formula; symmetry; method; remark; direct-transition absorption onset at α = 1 × 10⁴ cm⁻¹ [eV]; theoretical absorption onset relative to the band gap [eV]; direct-transition absorption onset at α = 10 × 10⁴ cm⁻¹ [eV]; direct absorption coefficient at 589 nm [per μm]; ideal solar cell efficiency η (thickness L = 0.5 μm, direct absorption) [%]
SrMg2V2O8; I41cd; r²SCAN shifted to the HSE06 gap; -; 5.29; 0.07; 5.31; 0.00; 0.0
AgMg4(AsO4)3; I-42d; r²SCAN shifted to the HSE06 gap; -; 5.04; 1.11; 6.08; 0.00; 0.0
K3PmDy2Se6; C2/m; r²SCAN+rVV10 shifted to the HSE06 gap; 4f levels left out; 3.42; 0.74; 3.54; 0.00; 1.3
Rb3I2Br; P-3m1; r²SCAN+rVV10 shifted to the HSE06 gap; -; 4.92; 0.04; 5.92; 0.00; 0.0
SrCrTeO6; P312; r²SCAN shifted to the HSE06 gap; -; 2.93; 0.01; 4.33; 0.00; 3.7
BaFeF4; Cmc21; r²SCAN+U shifted to the HSE06 gap; -; 6.07; 2.07; 6.19; 0.00; 0.0
Mn3SiO4F2; Pnma; r²SCAN+U shifted to the HSE06 gap; -; 5.05; 0.99; 6.25; 0.00; 0.0
MgInIO6; P-31c; r²SCAN shifted to the HSE06 gap; -; 3.98; 0.25; 5.14; 0.00; 0.0